Simulation summary

| formula | space group | system | functional | remark | result |
|---|---|---|---|---|---|
| 4H-SiC | #186 | B<sub>Si</sub>–V<sub>Si</sub>, energetically preferred configuration in each charge state | r2SCAN | the spin is unsure; the pair may not be bound; not checked against measurements | (-1/-2) double acceptor level above the valence band 1.38 eV; dε(-1/-2)/dP, referenced to the VBM -2 meV/GPa; ∂(E<sub>CBM</sub> − ε(-1/-2))/∂P 5 meV/GPa |
| monoclinic HfO<sub>2</sub> | - | La<sub>Hf</sub>–Ta<sub>Hf</sub>, energetically preferred configuration in each charge state | r2SCAN | its two charges lie on unlike sites or axes; not checked against measurements | (+1/0) donor level above the valence band 0.02 eV; dε(+1/0)/dP, referenced to the VBM 0 meV/GPa; ∂(E<sub>CBM</sub> − ε(+1/0))/∂P 6 meV/GPa |
| monoclinic ZrO2 | P21/c | As on O's site, on the O site with 3 Zr neighbours at a mean 2.09 Å, net spin 0 μB at charge +1 and 1 μB at charge 0, in a metastable form at charge +1 | DD-r²SCAN | it has rearranged away from the named sites; one charge is never the lowest (negative U) | (+1/0) donor level above the valence band 3.99 eV; (+1/0) donor level below the conduction band 2.02 eV |
| diamond cubic Si | - | Au<sub>Si</sub>–Mn<sub>i</sub>, M<sub>tot</sub> = 3 μ_B at q = +1, M<sub>tot</sub> = 4 μ_B at q = 0 | HISS | may be a broken-symmetry spin state; this method missed its lab check | (+1/0) donor level above the valence band 0.61 eV; (+1/0) donor level below the conduction band 0.82 eV |
| β-Si<sub>3</sub>N<sub>4</sub> | #176 | O<sub>N</sub>–H<sub>i</sub>, 3-fold Si-coordinated N site, mean distance 1.74 Å, total magnetic moment 0 μB for q = -2 and 1 μB for q = -3, metastable configuration for q = -2 | r2SCAN | it has rearranged away from the named sites; one charge is never the lowest (negative U); the pair isn't bound at some charges; this method missed its lab check | (-2/-3) triple acceptor level above the valence band 4.81 eV; (-2/-3) triple acceptor level below the conduction band 0.18 eV |